rev-vdW-DF2 run on Ru(dmpd)2 adsorbed on Ru(10-11), dmpd: 2,4-dimethylpentadienyl finished: d(C_ads–Ru_surf), shortest = 2.21 Å, d(H_ads–Ru_surf), shortest = 1.99 Å, longest ruthenium-carbon bond length in the adsorbate = 2.46 Å, maximum C-C bond length within the adsorbate = 1.52 Å